Simulation summary

amorphous InGaZnO4 (cooled at 3 K/ps), O atom (neighbours Ga at 1.88 Å (which has 4 O), Ga at 1.90 Å (4 O), In at 2.24 Å (5 O), Zn at 2.45 Å (5 O)), defect-free, quenched sample 1, 1 eV broadening, energy scale calibrated to ZnO's measured peak
functional: r2SCAN with half a core hole
remark: such values missed their lab check; a learned potential made the glass
O K-edge XAS peak position (5th of 5 peaks): 545.7 eV